First-principles data

Compound & Symmetry & Method & Voigt–Reuss–Hill shear modulus [GPa] & Polycrystalline Young's modulus (Hill) [GPa] & C$_{11}$ [GPa] & C$_{12}$ [GPa] & C$_{13}$ [GPa] & C$_{33}$ [GPa] \\
\hline
In$_2$S$_2$Se & R-3m & rVV10 & 22.79 & 57.87 & 104.9 & 39.05 & 22.03 & 43.82 \\
YNiGa & P-6m2 & MACE-MPA-0 (machine-learned potential) & 30.10 & 81.22 & 133.2 & 91.21 & 60.78 & 123.3 \\
Sc2SnTe & R3m & PET-MAD-S 1.6 (machine-learned potential) & 21.76 & 57.90 & 71.68 & 39.62 & 49.64 & 107.2 \\
MgTlO$_6$I & P312 & MACE-MPA-0 (machine-learned potential) & 45.17 & 118.7 & 194.2 & 81.56 & 64.94 & 154.1 \\